* titanium nitride (001)/corundum-type alumina(112̄0): r2SCAN+rVV10 separation between the metal and substrate slabs 2.06 angstrom
* a-Zr₀.₉Ti₀.₁O₂/monolayer molybdenum diselenide heterojunction: dielectric-dependent PBE0 (remark: a learned potential made the glass; this method failed its lab check) theoretical forbidden gap width of the dielectric 5.525 eV
* Pm3̄m CoGa(110) on top of P3̄m1 Sm₂O₂Se(011̄1): r2SCAN+rVV10 with HSE06 band edges (remark: this method failed a lab check: a barrier's change between two metals on one substrate; 4f levels left out) n-SBH 1.41 eV, p-SBH 1.57 eV
* Zr₂Ga/silicon(111) interface: r2SCAN with HSE06 band edges (remark: this method failed its lab check) n-SBH 0.32 eV, p-SBH 0.80 eV
* diplatinum silicide/silicon(111) interface: r2SCAN with HSE06 band edges n-SBH 0.69 eV, p-SBH 0.43 eV [experimental value: Pt2Si on Si: Schottky barrier for electrons = 0.78 eV ((100) face, n-type)]
* YNi3 on AlN(0001): r2SCAN with HSE06 band edges (remark: this method failed its lab check) n-SBH 2.93 eV, p-SBH 2.68 eV
* Mo3Si on amorphous ZrO2: r2SCAN meta-GGA (remark: a learned potential made the glass) Φm of the separated electrode 4.053 eV, rigid work of separation 2.452 J/m^2
* a-Si₀.₇Hf₀.₃O₂/gallium nitride heterojunction: dielectric-dependent PBE0 (remark: a learned potential made the glass) theoretical forbidden gap width of the dielectric 8.446 eV
* S in place of Si at the interface of WSi2(110) on Si(001), 1.12×10¹⁴ per cm²: HSE06 hybrid DFT (remark: an idealized interface; the same calculation in r2SCAN failed its lab check) relative energy when substituting for Si in the bulk-like region of Si (main interface site = 0) 2.42 eV, E(Si site, 3rd atomic layer of Si) − E(main interface site) 0.68 eV, ΔE vs. main interface site (Si site, atomic layer 1 of Si) 0.21 eV, E(Si site, 1st atomic layer of WSi₂) − E(main interface site) 0.00 eV, relative energy (Si site in bulk-like WSi₂ vs. main interface site) 2.68 eV
* a-Si₂Ta₂O₉/InGaP₂ heterojunction: r2SCAN with hybrid band edges (remark: a learned potential made the glass; this method failed its lab check) electron injection barrier 1.655 eV, hole injection barrier 3.36 eV
* MgIn/cadmium selenide (0001) interface: r2SCAN with HSE06 band edges (remark: this method failed its lab check) n-SBH -0.35 eV, p-SBH 1.77 eV
* I4̄2d silver indium selenide (110)/I4̄2d cadmium germanium arsenide (110): HSE06 hybrid DFT (remark: not checked against measurements) ΔEv (AgInSe₂ relative to CdGeAs₂) -0.51 eV, ΔEc (AgInSe₂ relative to CdGeAs₂) -0.08 eV
* iron(110)/tetragonal zirconia-type zirconia(101): r2SCAN+rVV10 with HSE06 band edges n-SBH 1.72 eV
* ScPt₃/germanium(111) interface: r2SCAN meta-GGA interfacial energy σ 0.33 J/m^2
* F4̄3m cadmium sulfide (110)/P4̄m2 AlInAs₂(100) [zincblende (110)]: r2SCAN+rVV10 ideal work of adhesion 1.56 J/m^2, smallest atom-to-atom distance between the two slabs 2.31 angstrom, interface dipole -0.12 eV
* Ti₂Ga/CdZnTe₂(001) interface: r2SCAN meta-GGA interfacial energy σ 0.28 J/m^2